ordered Hg0.5Zn0.5Se (Pna2_1, No. 33), temperature: 900, bands: hse06, carriers: electrons, doping: 19 by strained cells' stresses (r2SCAN) -> longitudinal modulus, as AMSET was given it 84 GPa